Calculated properties

With DFT-r2SCAN, we obtain for Sn<sub>2</sub>Pb<sub>6</sub>Se<sub>3</sub>Te<sub>5</sub> (space group Amm2, #38) a computed E<sub>gap</sub> (HOMO-LUMO) of 0.072 eV.

With DFT-HSE06, we obtain for the point defect Mo<sub>Nb</sub> (site 5 of 5) in ordered NbAs<sub>0.5</sub>P<sub>0.5</sub> (space group C2, #5) (1-in-16 replacement) (remark: doubtful) a computed E<sub>gap</sub> (HOMO-LUMO) of 0.000 eV.

Calculations on Mo3Te4 (space group R-3) with DFT (LDA) (remark: doubtful) yield a computed E<sub>gap</sub> (HOMO-LUMO) of 0.047 eV.

With SOGGA, we obtain for the point defect Zn<sub>Cd</sub> (site 1 of 2) in Hg<sub>2</sub>CdTe<sub>3</sub> (space group Pm, #6) (1-in-4 replacement) a computed E<sub>gap</sub> (HOMO-LUMO) of 0.000 eV.

Calculations on Pt-site vanadium in 1T-platinum disulphide (with 25% vanadium) with GAM (remark: doubtful: the moment doesn't fit the electron count, so bands are partly filled on this k-mesh) yield a computed E<sub>gap</sub> (HOMO-LUMO) of 0.000 eV.

Calculations on Sr substituting for Ca in BaCaTe4 (space group P4/nbm) (1 in 8) with DFT (LDA) yield a computed E<sub>gap</sub> (HOMO-LUMO) of 0.154 eV.

With PBEsol+U, we obtain for Cd substituting for Na in Na2Ba2UO2S4 (space group P-1) (25% Cd) a computed E<sub>gap</sub> (HOMO-LUMO) of 1.730 eV.

Calculations on Cl substituting for Se (site 2 of 5) in Ga7AlTe3Se5 (space group P3m1) (1 in 15) with DD-r²SCANH yield a computed E<sub>gap</sub> (HOMO-LUMO) of 0.000 eV and a max. atomic spin moment m<sub>s</sub> of 0.081 μB.

With DFT-HSE06, we obtain for the point defect Pd<sub>Cu</sub> in Cu<sub>2</sub>AgPS<sub>4</sub> (space group Pmn2<sub>1</sub>, #31) (with 6.25% palladium) a computed E<sub>gap</sub> (HOMO-LUMO) of 1.272 eV, a total magnetic moment per cell of 1 μB and a max. atomic spin moment m<sub>s</sub> of 0.536 μB.

Calculations on the point defect Se<sub>Br</sub> in CdRb<sub>2</sub>Cl<sub>2</sub>Br<sub>2</sub> (space group I4/mmm, #139) (1-in-10 replacement) with DD-r²SCANH yield a computed E<sub>gap</sub> (HOMO-LUMO) of 3.546 eV, a total magnetic moment per cell of 1 μB and a max. atomic spin moment m<sub>s</sub> of 0.539 μB.

With WC, we obtain for the point defect Ge<sub>Sn</sub> in SnIn<sub>2</sub>S (space group I-42d, #122) (1-in-8 replacement) a computed E<sub>gap</sub> (HOMO-LUMO) of 0.000 eV.

With DFT-r2SCAN, we obtain for the point defect W<sub>Cu</sub> in stannite CZGeSe (space group I-42m, #121) (1-in-8 replacement) (remark: doubtful: a missing or small moment may come from starting with too little spin, or none) a computed E<sub>gap</sub> (HOMO-LUMO) of 0.000 eV.

Calculations on Hg<sub>2</sub>Ag<sub>4</sub>Ge<sub>2</sub>PS<sub>7</sub> (space group C2, #5) (middle dopant–dopant configuration) with DFT-HSE06 yield a computed E<sub>gap</sub> (HOMO-LUMO) of 0.000 eV.

With DFT-HSE06, we obtain for Ga<sub>7</sub>P<sub>3</sub>Sb<sub>4</sub> (space group Cm, #8) a computed E<sub>gap</sub> (HOMO-LUMO) of 0.036 eV.

With N12, we obtain for the neutral point defect V<sub>Au</sub> in AuAgS<sub>2</sub> (space group C2/m, #12) (supercell of 36 atoms) a computed E<sub>gap</sub> (HOMO-LUMO) of 0.000 eV.

Calculations on the point defect Ge<sub>Sb</sub> (site 4 of 4) in ordered In<sub>0.875</sub>Ga<sub>0.125</sub>Sb (space group P-4m2, #115) (with 12.5% germanium) with DFT (LDA) yield a computed E<sub>gap</sub> (HOMO-LUMO) of 0.000 eV.

With HISS, we obtain for the point defect Cl<sub>O</sub> (site 1 of 2) in TaFeMg<sub>2</sub>O<sub>6</sub> (space group R3, #146) (with 4.17% chlorine) (remark: not the ground state) a computed E<sub>gap</sub> (HOMO-LUMO) of 1.955 eV, a total magnetic moment per cell of 19 μB and a max. atomic spin moment m<sub>s</sub> of 4.212 μB.

Calculations on a neutral S vacancy in TiSn3S6Se2 (space group R-3m) (24-atom cell) with DFT-PBEsol yield a computed E<sub>gap</sub> (HOMO-LUMO) of 0.000 eV.

Calculations on the point defect Cl<sub>S</sub> (site 5 of 6) in MoW<sub>2</sub>S<sub>6</sub> (space group P1, #1) (1-in-24 replacement) with M06-SX yield a computed E<sub>gap</sub> (HOMO-LUMO) of 1.099 eV, a total magnetic moment per cell of 1 μB and a max. atomic spin moment m<sub>s</sub> of 0.561 μB.

With DFT-PBEsol, we obtain for the point defect Ti<sub>In</sub> in a sheet of InSbSe<sub>3</sub> (1-in-4 replacement) a computed E<sub>gap</sub> (HOMO-LUMO) of 0.000 eV.

With BEEF-vdW, we obtain for the neutral point defect V<sub>P</sub> (site 4 of 4) in Al<sub>5</sub>GaP<sub>4</sub>As<sub>2</sub> (space group P3m1, #156) (supercell of 36 atoms) a computed E<sub>gap</sub> (HOMO-LUMO) of 0.000 eV.

With r²SCAN+D3(BJ), we obtain for an indium-for-cadmium substitution (In_{Cd}) in PbCdI4 (space group C2/m, no. 12) (on 1 of 6 sublattice sites) a computed E<sub>gap</sub> (HOMO-LUMO) of 0.000 eV.

With DFT-HSE06, we obtain for stannite-type copper cadmium tin sulphide a computed E<sub>gap</sub> (HOMO-LUMO) of 1.069 eV.

Calculations on the point defect Cu<sub>Zn</sub> in ZnTl<sub>2</sub>MgF<sub>6</sub> (space group Fm-3m, #225) (1-in-4 replacement) with DFT-HSE06 yield a computed E<sub>gap</sub> (HOMO-LUMO) of 2.907 eV, a total magnetic moment per cell of 1 μB and a max. atomic spin moment m<sub>s</sub> of 0.879 μB.

Calculations on the point defect Hg<sub>Al</sub> (next to 2 N) in Al<sub>2</sub>Ga<sub>3</sub>N<sub>2</sub>As<sub>3</sub> (space group Cm, #8) (1-in-8 replacement) with DFT-HSE06 yield a computed E<sub>gap</sub> (HOMO-LUMO) of 0.000 eV.

With DFT-PBEsol, we obtain for Fe substituting for V in zircon-type ScVO4 (space group I41/amd) (12.5% Fe) a computed E<sub>gap</sub> (HOMO-LUMO) of 0.565 eV.

With DFT (LDA), we obtain for the neutral point defect V<sub>In</sub> in GaIn<sub>4</sub>NAs<sub>4</sub> (space group I-4, #82) (supercell of 30 atoms) a computed E<sub>gap</sub> (HOMO-LUMO) of 0.000 eV.

Calculations on the point defect Co<sub>In</sub> in zinc-blende indium monoantimonide (space group F-43m, #216) (1-in-16 replacement) with DFT-r2SCAN (remark: doubtful: the moment doesn't fit the electron count, so bands are partly filled on this k-mesh) yield a computed E<sub>gap</sub> (HOMO-LUMO) of 0.000 eV.

Calculations on the neutral point defect V<sub>Sb</sub> in Ga<sub>4</sub>PAs<sub>2</sub>Sb (space group P-4m2, #115) (supercell of 32 atoms) with vdW-DF-C09 yield a computed E<sub>gap</sub> (HOMO-LUMO) of 0.000 eV.

With HISS, we obtain for the point defect Sb<sub>Cd</sub> (site 2 of 2) in Zn<sub>2</sub>Cd<sub>3</sub>Mg<sub>3</sub>Se<sub>8</sub> (space group P-4, #81) (1-in-6 replacement) a computed E<sub>gap</sub> (HOMO-LUMO) of 0.000 eV.

Calculations on the neutral point defect Se<sub>Te</sub> (site 1 of 5) in Sn<sub>8</sub>Pb<sub>2</sub>Se<sub>5</sub>Te<sub>5</sub> (space group P1, #1) (supercell of 40 atoms) with r²SCAN+rVV10 yield a computed E<sub>gap</sub> (HOMO-LUMO) of 0.116 eV.

With TM, we obtain for SbTe (space group P-3m1) a computed E<sub>gap</sub> (HOMO-LUMO) of 0.000 eV.